First-principles data

According to harmonic transition-state theory on r2SCAN+rVV10//rev-vdW-DF2, Cl* + HI* → I* + HCl* on Rh(111) (remark: the same calculation in rev-vdW-DF2 missed its lab check on barriers; the slab's lower magnetic state isn't used) has a log10 k_fwd (s⁻¹ per site, unit coverages) at 200 °C of 12.4, a log10 k_fwd (s⁻¹ per site, unit coverages) at 300 °C of 12.4, a log10 k_fwd (s⁻¹ per site, unit coverages) at 400 °C of 12.3 and a log10 of the site-normalized backward rate constant in s⁻¹ at unit coverages, 300 °C of 7.2. At the harmonic transition-state theory on rev-vdW-DF2 level, the reaction BN(CH3)2* → N(CH3)2* + B* on W(110) (remark: this method missed its lab check on barriers) shows a log10 k_fwd (s⁻¹) at 200 °C of -0.5, a log10 k_fwd (s⁻¹) at 300 °C of 1.9, a log10 k_fwd (s⁻¹) at 400 °C of 3.5 and a log10 of the site-normalized backward rate constant in s⁻¹ at unit coverages, 300 °C of 5.5.